Computed values

crystal	symmetry	system	theory	remark	density of states within about 0.2 eV of the Fermi energy [states/eV per atom]
BaY3Ru(001)	#51	13.3 Å film	r²SCAN+SOC	-	1.040
AgCu5	#38	-	r²SCAN+D3(BJ)	-	0.302
YZrB4	#191	-	LDA	-	0.242
V4Ni2P3(010)	#38	10.5 Å film	r2SCAN	-	0.795
WRu3Si2	P4/mmm	(110) surface, 8.1 Å film	HSE06	doubtful	0.262
SrCuSn2	-	(001) film, about 9 Å thick	HSE12s	-	0.387
Ti2TaSi6(001)	#21	13.1 Å film	r2SCAN	-	0.496
Co2Sb3	R-3c	(10-11) surface, 10.5 Å film	r²SCAN+rVV10	-	0.805
Heusler HfNi2Al(110)	-	10.6 Å film	TM	-	0.615
Pd2InSb	P21/c	(001) surface, 6.1 Å film	HSE06	-	0.198
ScAg3Zn2(10-10)	#194	11.6 Å film	r²SCAN+D3(BJ)-ATM	-	0.461
Ta5Ru(010)	#65	6.8 Å film	PBEsol	-	1.029